| compound | symmetry | system | method | remark | result |
|---|---|---|---|---|---|
| GaP | - | point defect V_Ga (q = 0), calculated in a cell of 32 atoms | DFT (PBE) | doubtful: the moment doesn't fit the electron count, so bands are partly filled on this k-mesh | net spin moment of the cell 1.889 μB; largest spin moment on one atom 0.330 μB |
| 2H-SiC | No. 186 | point defect V_C (q = 0), calculated in a cell of 48 atoms | DFT (PBEsol) | doubtful | net spin moment of the cell 2 μB |
| InYAl2N4 | No. 111 | point defect V_Y (q = 0), calculated in a cell of 32 atoms | DFT (PBEsol) | - | net spin moment of the cell 3.001 μB; largest spin moment on one atom 0.427 μB |
| Mg2SiO4 | No. 227 | point defect V_Mg (q = 0), calculated in a cell of 28 atoms | r2SCAN meta-GGA | - | net spin moment of the cell 2 μB; largest spin moment on one atom 0.270 μB |
| CaMnO3 | Pnma | N substituting for O (5-fold site), 4.17% N | DFT (PBE) | not the ground state | net spin moment of the cell 23 μB; largest spin moment on one atom 2.710 μB |
| Ba2TiPbO6 | No. 225 | point defect N_O, 16.7% N doping | DFT (PBE) | - | net spin moment of the cell 1 μB; largest spin moment on one atom 0.629 μB |
| Ba2ZrTiO6 | No. 25 | vanadium replacing titanium, 1/4 substitution | r2SCAN meta-GGA | - | net spin moment of the cell 1 μB; largest spin moment on one atom 0.747 μB |
| Hf3TiS8 | No. 10 | point defect V_S (q = 0) (site 1 of 3), calculated in a cell of 24 atoms | vdW-DF2 | - | net spin moment of the cell 1.998 μB; largest spin moment on one atom 0.661 μB |